Calculated properties

| formula | space group | method | lowest optical-branch frequency at the BZ center (negative for an imaginary mode) [cm^-1] |
|---|---|---|---|
| magnesium indium selenide | R$\bar{3}$m | DFT-LDA | 26.89 |